Computed values

In2AlP2As (I-4m2), at 2 GPa by PET-OMAD-S (machine-learned potential) → volume 24 Å³/atom
ScRuCo2C (P4/mmm) by PBEsol+SOC → density of states within about 0.2 eV of the Fermi level 0.429 states/eV per atom, largest spin moment on one atom 0.532 μB, largest orbital moment on one atom, in size 0.008 μB
Ca4Ni (Pm-3m) by r2SCAN → lowest optical phonon at the zone centre (negative if imaginary) 74.18 cm⁻¹
GaAl3N3P (Cm) by HSE06 → calculated band gap 0.6 eV